cubic Fe4Ti3Si in Im-3m by mBEEF → cell volume per atom 12 Å^3/atom
monoclinic Pt3Ni4Sn in C2/m by r2SCAN+rVV10 → calculated electronic band gap 0.0 eV
TiTa2Cu in P4mm by PET-OMat-S (machine-learned potential) → E_f 0.0 eV atom⁻¹
Zr2AlC MAX phase in P63/mmc by vdW-DF3-opt1 → E_f -0.7 eV atom⁻¹
tetragonal PtPd3Fe4 in I4/mmm, AFM, alternating (001) planes by r2SCAN → net spin moment 0.0 μ_B/atom
orthorhombic AuSbTe2 in Amm2 by PBEsol → E_f -0.1 eV atom⁻¹
monoclinic FeCoPd4Si10 in C2/m by HSE12s → calculated electronic band gap 0.0 eV
rhombohedral CrNiCo4Al2 in R-3m by optB88-vdW (remark: doubtful: it includes the strain energy of another functional's geometry) → E_f -0.2 eV atom⁻¹